Simulation summary

Q: What does GGA-PBEsol give for CaMgMnGa2 (space group P4/mmm)?
A: The electronic density of states near the Fermi level (within about 0.2 eV) is 0.468 states/eV per atom, the spin polarization around the Fermi energy is -47.98 % and the highest spin moment of any atom is 0.772 μ_B.

Q: What does r²SCAN give for Ti$_2$Nb$_2$Ge$_3$ (space group R$\bar{3}$m, rhombohedral) (remark: doubtful: the average over energy may be far from the value at the Fermi level itself, and can even change the other way)?
A: The electronic density of states near the Fermi level (within about 0.2 eV) is 0.348 states/eV per atom.

Task: estimate the rVV10 result for Hf$_4$NbN$_4$ (space group I4/m, tetragonal).
Answer: electronic density of states near the Fermi level (within about 0.2 eV) 0.329 states/eV per atom

Task: estimate the GGA-PBEsol result for InAuAs2 (space group C2/m) (+1.6% biaxial strain in the (001) plane, other dimensions held).
Answer: electronic density of states near the Fermi level (within about 0.2 eV) 0.251 states/eV per atom, average electron speed at the Fermi level 8.871 10⁵ m/s, strain-induced change in total energy 5.285 meV/atom and average in-plane stress (tensile positive) 2.571 GPa

Task: estimate the r²SCAN result for Hf$_6$CoTe$_2$ (space group P$\bar{6}$2m, hexagonal).
Answer: electronic density of states near the Fermi level (within about 0.2 eV) 0.505 states/eV per atom

Task: estimate the r2SCAN+SOC result for Zr$_3$ReAl$_3$Si$_2$ (space group P$\bar{6}$2m, hexagonal).
Answer: electronic density of states near the Fermi level (within about 0.2 eV) 0.508 states/eV per atom

Q: What does r²SCAN give for Hf2CN (space group C2/m)?
A: The electronic density of states near the Fermi level (within about 0.2 eV) is 0.212 states/eV per atom.

Q: What does GGA-PBEsol give for Co$_3$Sn$_2$AgIn$_2$ (space group R3m, rhombohedral) (on the lattice of Co3Ni2AgIn2)?
A: The electronic density of states near the Fermi level (within about 0.2 eV) is 0.602 states/eV per atom, the spin polarization around the Fermi energy is -5.46 % and the highest spin moment of any atom is 0.341 μ_B.